Computed values

| compound | system | method | remark | result |
|---|---|---|---|---|
| free-standing (-111) slab of monoclinic (P21/c) HfO2 with 3 cation layers | 4 H2O adsorbed on each surface per 44 Å² cell | r²SCAN+rVV10 | not checked against measurements; some molecules are loosely bound and turn easily; sensitive to the arrangement of H; the k-mesh can miss a band edge | ionisation energy (face with the higher vacuum level) 5.52 eV; ionisation energy (face with the lower vacuum level) 5.48 eV; electron affinity (face with the higher vacuum level) 0.68 eV; electron affinity (face with the lower vacuum level) 0.65 eV; calculated band gap (counting any surface states) 4.83 eV |
| polar o-phase (Pca21) ZrO2 (111) film with 5 layers of metal ions and vacuum on both sides | bulk P along [001], H2O surface density of 6 per 46 Å² on each of the two faces | r²SCAN+rVV10 | the same calculation in HSE06 missed its lab check; some molecules are loosely bound and turn easily; sensitive to the arrangement of H; the k-mesh can miss a band edge | ionisation energy (from the bulk band edge, polarization's positive face) 5.07 eV; ionisation energy (from the bulk band edge, polarization's negative face) 7.82 eV |
| a free-standing (110) film of 8 cation layers cut from polar orthorhombic (Pca21) Hf0.5Zr0.5O2 | polar axis c, Hf and Zr in alternate planes, at +1.5% biaxial strain, bare | HSE06 on r²SCAN+rVV10 geometries | this method missed its lab check; the k-mesh can miss a band edge | ionisation energy (from the bulk band edge, mean of both faces) 6.83 eV |